Task: estimate the ωB97X-D3(BJ) result for the transition state of the gas-phase protolysis Al(CH3CH(CH3)O)(CH3)2 + CH3CH2OH → Al(CH3CH2O)(CH3)2 + CH3CH(CH3)OH (reaction path with 2S+1 = 1).
Answer: breaking aluminum–oxygen bond distance 1.87 Å, order of the breaking aluminum-oxygen bond from Mayer analysis 0.67, breaking hydrogen–oxygen bond distance 1.22 Å, order of the breaking hydrogen-oxygen bond from Mayer analysis 0.46, forming Al–O bond length 1.88 Å and Mayer bond order of the developing aluminum–oxygen bond 0.66

Q: What does ωB97X-D3(BJ) give for the transition state of the gas-phase ligand exchange Cu(P(CH3)3)(acac) + AlCl3 → Cu(P(CH3)3)Cl + Al(acac)Cl2 (singlet path; acac: acetylacetonate)?
A: The forming Al–O bond length is 1.82 Å and the Mayer bond order of the developing aluminum–oxygen bond is 0.96.

Q: What does ωB97X-D3(BJ) give for the reactant complex of the gas-phase ligand exchange Rh(acac)(cod) + Al(CH3)2Cl → Rh(cod)Cl + Al(acac)(CH3)2 (singlet; acac: acetylacetonate, cod: 1,5-cyclooctadiene)?
A: The Al-O bond distance (bond that forms during the reaction) is 1.90 Å and the Al-O Mayer bond order (bond formed by the reaction) is 0.51.